## Nb2CoRh (P4/mmm)
r²SCAN results
mean atoms-in-molecules (AIM) charge on Nb: 0.91 e
mean atoms-in-molecules (AIM) charge on Co: -0.79 e
mean atoms-in-molecules (AIM) charge on Rh: -1.04 e